* amorphous InGaZnO4 of low density (5.53 g/cm³), In atom (bonded to 6 O; 3.98 Å from the defect) at interstitial H (charge +1; as a hydroxyl; nearest metals Ga at 2.3 Å, Zn at 2.3 Å, Zn at 2.7 Å, Ga at 2.8 Å and In at 3.0 Å): r2SCAN (remark: not checked against measurements; a learned potential made the glass; without the cell's charged background, about 0.2 eV higher per unit of positive charge; with the core hole its sign may differ) initial-state In 1s binding-energy shift (relative to its element's mean in the defect-free film) -0.11 eV, initial-state In 1s binding-energy shift (relative to the same atom without the defect) 0.09 eV
* amorphous InGaZnO_x (In/Ga/Zn molar ratio 5/1/3), In atom (bonded to 6 O; 2.60 Å from the defect) at interstitial H (charge +1; as a hydroxyl; nearest metals Zn at 2.4 Å, Zn at 2.5 Å, Zn at 2.5 Å, In at 2.6 Å and In at 2.7 Å): r2SCAN (remark: not checked against measurements; a learned potential made the glass; the structure isn't a minimum in HSE06; includes a lasting rearrangement of the glass; without the cell's charged background, about 0.2 eV higher per unit of positive charge; with the core hole its sign may differ) initial-state In 1s binding-energy shift (relative to its element's mean in the defect-free film) 0.09 eV, initial-state In 1s binding-energy shift (relative to the same atom without the defect) 0.13 eV
* amorphous In-Ga-Zn oxide (In:Ga:Zn = 2:3:1), In atom (bonded to 5 O; to 6 O without the defect; 2.51 Å from the defect) at an O vacancy (charge +2; the missing O was bonded to 2 In and 1 Ga; nearest metals In at 1.7 Å, Ga at 2.1 Å, In at 2.5 Å, Ga at 2.8 Å and Zn at 3.0 Å): r2SCAN (remark: not checked against measurements; a learned potential made the glass; includes a lasting rearrangement of the glass; without the cell's charged background, about 0.2 eV higher per unit of positive charge; with the core hole its sign may differ) initial-state In 1s binding-energy shift (relative to its element's mean in the defect-free film) 0.52 eV, initial-state In 1s binding-energy shift (relative to the same atom without the defect) 0.70 eV
* glassy In$_{2}$O$_{3}$, In atom (bonded to 5 O; to 4 O without the defect; 2.84 Å from the defect) at interstitial H (charge -1; as a hydroxyl; nearest metals In at 2.6 Å, In at 2.7 Å, In at 2.8 Å, In at 2.8 Å and In at 2.9 Å): r2SCAN (remark: not checked against measurements; a learned potential made the glass; metals trap two of the electrons, and in HSE06 such forms are almost never as stable as charge +1; includes a lasting rearrangement of the glass; without the cell's charged background, about 0.2 eV higher per unit of positive charge; with the core hole its sign may differ) initial-state In 1s binding-energy shift (relative to its element's mean in the defect-free film) -0.20 eV, initial-state In 1s binding-energy shift (relative to the same atom without the defect) -0.22 eV
* amorphous In-Ga-Zn oxide (In:Ga:Zn = 2:1:3), In atom (bonded to 5 O; to 6 O without the defect; 3.39 Å from the defect) at interstitial H (charge -1; as a hydroxyl; nearest metals Zn at 2.3 Å, Zn at 2.4 Å, Zn at 2.5 Å, Zn at 2.6 Å and In at 2.8 Å): r2SCAN (remark: not checked against measurements; a learned potential made the glass; metals trap two of the electrons, and in HSE06 such forms are almost never as stable as charge +1; includes a lasting rearrangement of the glass; without the cell's charged background, about 0.2 eV higher per unit of positive charge; with the core hole its sign may differ) initial-state In 1s binding-energy shift (relative to its element's mean in the defect-free film) 0.61 eV, initial-state In 1s binding-energy shift (relative to the same atom without the defect) 0.50 eV
* non-crystalline In-Ga oxide of metal composition In:Ga = 2:1, In atom (bonded to 5 O; to 6 O without the defect; 2.48 Å from the defect) at an O vacancy holding one H (charge +1; as H on metal; the missing O was bonded to 4 In; nearest metals In at 2.0 Å, In at 2.3 Å, In at 2.4 Å, In at 2.5 Å and In at 3.3 Å): r2SCAN (remark: not checked against measurements; a learned potential made the glass; includes a lasting rearrangement of the glass; without the cell's charged background, about 0.2 eV higher per unit of positive charge; with the core hole its sign may differ) initial-state In 1s binding-energy shift (relative to its element's mean in the defect-free film) 0.33 eV, initial-state In 1s binding-energy shift (relative to the same atom without the defect) -0.29 eV
* non-crystalline In-Zn oxide of metal composition In:Zn = 2:1, In atom (bonded to 5 O; to 6 O without the defect; 2.38 Å from the defect) at an O vacancy (charge +2; the missing O was bonded to 2 In and 2 Zn; nearest metals Zn at 2.1 Å, In at 2.4 Å, Zn at 2.5 Å, In at 2.7 Å and In at 3.2 Å): r2SCAN (remark: not checked against measurements; a learned potential made the glass; without the cell's charged background, about 0.2 eV higher per unit of positive charge; with the core hole its sign may differ) initial-state In 1s binding-energy shift (relative to its element's mean in the defect-free film) 0.29 eV, initial-state In 1s binding-energy shift (relative to the same atom without the defect) 0.59 eV
* amorphous InGaZnO_x (In/Ga/Zn molar ratio 3/1/2), In atom (bonded to 6 O; 3.93 Å from the defect) (the lower in shift of 2 such) at an O vacancy with one H 2.8 Å away (charge -1; as H on metal; the missing O was bonded to 2 In, 1 Ga and 1 Zn; the metals nearest to the vacant site are In at 1.5 Å, In at 2.1 Å, Zn at 2.2 Å, Ga at 2.2 Å and Ga at 3.4 Å): r2SCAN (remark: not checked against measurements; a learned potential made the glass; metals trap two of the electrons, and in HSE06 such forms are almost never as stable as charge +1; without the cell's charged background, about 0.2 eV higher per unit of positive charge; with the core hole its sign may differ) initial-state In 1s binding-energy shift (relative to its element's mean in the defect-free film) -0.07 eV, initial-state In 1s binding-energy shift (relative to the same atom without the defect) 0.09 eV
* amorphous In-Ga-Zn oxide (In:Ga:Zn = 10:1:1), In atom (bonded to 5 O and 1 H; to 5 O without the defect; 1.97 Å from the defect) at interstitial H (charge -1; as H on metal; nearest metals In at 1.9 Å, In at 2.0 Å, Zn at 2.5 Å, In at 3.0 Å and In at 3.6 Å): r2SCAN (remark: not checked against measurements; a learned potential made the glass; usually not the lowest form at this charge; without the cell's charged background, about 0.2 eV higher per unit of positive charge; with the core hole its sign may differ) initial-state In 1s binding-energy shift (relative to its element's mean in the defect-free film) -0.15 eV, initial-state In 1s binding-energy shift (relative to the same atom without the defect) -0.23 eV